Calculated properties

1. TiS$_2$I$_2$ [C2/m, monoclinic]: TASK calculated band gap 1.18 eV
2. Ti$_5$Nb [Amm2, orthorhombic]: PBEsol V/N 16.8 A^3/atom
3. InAl$_5$P$_2$As$_4$ [P1, triclinic], Ge incorporated on the As sublattice (site 1 of 4), 1/8 substitution: HSE06 calculated width of the largest electronic gap close to E$_F$ 1.530 eV, calculated HOMO-LUMO gap 0.000 eV
4. InSb$_3$S$_6$ [P2$_1$/m, monoclinic], 2D sheet, number of layers: 1: HSE06+D3(BJ) electron affinity 4.38 eV
5. Hf$_3$TaN$_4$ [Pmm2, orthorhombic]: PBEsol near-Fermi-level density of states (DOS, window half-width ≈ 0.4 eV) 0.310 states/eV per atom
6. CaNiRuGe$_2$ (100) [I$\bar{4}$m2, tetragonal], film 6.0 angstroms in thickness: r2SCAN surface energy 1.57 J m-2
7. Ca3MnNiO6 [R-3c], Zn substituting for Mn, 1 in 4: r2SCAN (remark: not the ground state) total magnetic moment per cell 19 μ_B, largest local spin magnetic moment μ$_{spin}$ 2.581 μ_B
8. Co2Al5 [P63/mmc], Ge substituting for Al (next to 10 Al and 3 Co), 1 in 20: vdW-DF-cx (remark: doubtful: it includes the strain energy of another functional's geometry) substitution energy E$_{sub}$ 0.67 eV
9. Ag9ZnIn2 [P4/mmm]: TASK near-Fermi-level density of states (DOS, window half-width ≈ 0.4 eV) 0.270 states/eV per atom
10. Ni$_2$CuAl (110) [Pmmm, orthorhombic], film 10.3 angstroms in thickness: WC near-Fermi-level density of states (DOS, window half-width ≈ 0.2 eV) 0.420 states/eV per atom
11. Ni$_6$BSn$_2$ (111) [Fm$\bar{3}$m, cubic], film 4.3 angstroms in thickness: HSE06 calculated band gap 0.00 eV
12. MoRuGe4 [P21/m], (100) surface, 18.9 Å film: PBEsol near-Fermi-level density of states (DOS, window half-width ≈ 0.2 eV) 0.420 states/eV per atom
13. V$_2$MnRu$_3$ [P4/mmm, tetragonal]: r2SCAN (remark: not the ground state) bulk modulus B 221 GPa
14. HfZrS$_3$Te [P2/m, monoclinic], neutral Hf self-interstitial, supercell size: 24 atoms: optB86b-vdW calculated HOMO-LUMO gap 0.000 eV
15. PtSnMoS6 [P312], sheet, 1 layer: r2SCAN+rVV10 electron affinity 5.56 eV
16. Y$_2$NiZnO$_6$ (11$\bar{2}$0) [R$\bar{3}$, rhombohedral], film 10.9 angstroms in thickness: HISS ionisation energy 7.88 eV